First-principles data

DFT (LDA) run on tungsten(IV) sulfide, freestanding sheet, bilayer, 180° twist, S on top of S finished: calculated minimum direct energy gap = 1.998 eV
PBE+D3 run on stannic selenide, freestanding sheet, bilayer, parallel stacking, Se over Se finished: calculated minimum direct energy gap = 1.108 eV
r²SCAN+D3(BJ) run on Ga2SeS, sheet, two layers, turned 180°, S over Ga finished: calculated minimum direct energy gap = 2.268 eV
DFT-r2SCAN run on indium(II) sulfide, freestanding sheet finished: calculated minimum direct energy gap = 2.369 eV
PBE0@PBE run on Ge2Sb2S5, sheet, two layers, turned 180°, S over a deeper S finished: calculated minimum direct energy gap = 1.336 eV
DFT (LDA) run on tungsten(IV) telluride, freestanding sheet, bilayer, parallel stacking, Te over Te finished: calculated minimum direct energy gap = 1.088 eV
LDA+SOC run on gallium monoselenide, freestanding sheet finished: calculated minimum direct energy gap = 1.918 eV
DFT-HSE06 run on ordered AlSe₀.₅S₀.₅, freestanding sheet, parallel-stacked bilayer, Se on top of S finished: calculated minimum direct energy gap = 3.311 eV
non-SCC DFTB+LJ (tight binding) run on molybdenum(IV) sulfide, freestanding sheet, bilayer, parallel stacking, S over S finished: calculated minimum direct energy gap = 2.209 eV
LDA (VWN) run on molybdenum(IV) telluride, freestanding sheet, two stacked monolayers, same orientation, tellurium over hollow sites finished: calculated minimum direct energy gap = 1.056 eV
HSE03 run on indium(II) telluride, freestanding sheet, bilayer, 180° twist, Te on top of Te finished: calculated minimum direct energy gap = 1.742 eV
r²SCAN+rVV10 run on boron nitride, freestanding sheet, bilayer, one layer rotated by 180°, N directly above B finished: calculated minimum direct energy gap = 5.402 eV